Calculated properties

Within DFT-r2SCAN, LaZrSbO₆ [P312] is found to have a calculated density of 5.69 g cm⁻³, a decomposition energy (negative if stable) of 50 meV/atom and an E_coh per atom of 6.16 eV atom⁻¹.

The (100) surface of Al8SiO14 [Pmc21] was studied in DFT-r2SCAN (remark: a learned potential puts a cut that couldn't be used 1.08 J/m² lower), where its χ (semilocal DFT) equals 2.50 eV and its VBM depth below vacuum (semi-local functional) equals 6.54 eV.

The (011) facet of Ti₃ON [Imm2] was studied in DFT (LDA), where its surface formation energy equals 2.4 J/m^2.

Within DFT-HSE06, ordered ZnGeSb₁.₈₇₅As₀.₁₂₅ [C2] is found to have an atomic volume of 28 Å^3/atom.

RbInTe₂ [I4/mcm] was studied in DFT-r2SCAN, where its calculated density equals 5.05 g cm⁻³, its decomposition energy (negative if stable) equals -65 meV/atom and its E_coh per atom equals 2.82 eV atom⁻¹.

Within DFT-r2SCAN, YAu₄Si₂ [Cmmm] is found to have a rigidity modulus of 32 GPa and an elastic modulus (E) of 88 GPa.

The (311) facet of ordered Hf₀.₅Zr₀.₅Tc [Fm3̄m] was studied in r2SCAN+rVV10, where its surface formation energy equals 2.7 J/m^2.

Within DFT-r2SCAN, TiTaO₄ [I4₁md] is found to have a maximum atomic magnetic moment μ_max of 0.61 Bohr magnetons, a net magnetization of 0.00 T and an energy of the lowest non-ferromagnetic order relative to the ferromagnetic state of -11 meV per magnetic atom.

SbAsSe₃ [P2₁/c] was studied in DFT-HSE06, where its calculated minimum direct band gap equals 1.91 eV and its calculated E_g (with SOC) equals 1.67 eV.

Within DFT (LDA), Ni2Si3 [P63/mmc] (compare: mixture) is found to have a LDA equilibrium volume of 12.48 Å^3/atom and an energy of formation ΔE_f (DFT-LDA) of -0.512 eV atom⁻¹.

LiPdTe [F4̄3m] was studied in DFT-r2SCAN, where its magnetization M equals 0.0 μ_B/atom.

Interstitial H in beta-SnS [Cmcm] was studied in the study of a defect (r2SCAN+rVV10, against HSE06's band edges), where its defect formation energy at mid-gap under the most favorable growth conditions equals 1.49 eV.

Within DFT-r2SCAN, Nb4AlGeC2 [P-6m2] is found to have a magnetization M of 0.0 μ_B/atom.

Within r2SCAN+rVV10, Ag2In2Te3S [C2] (remark: no self-trapped carrier was found) is found to have a hole self-trapping energy of 0.00 eV.

Within DFT-HSE06, HgCN₂ [P2₁/c] is found to have a calculated minimum direct band gap of 3.44 eV and a calculated E_g (with SOC) of 3.21 eV.

Within DFT-r2SCAN, Er₂Al [Pnma] is found to have a rigidity modulus of 35 GPa and an elastic modulus (E) of 88 GPa.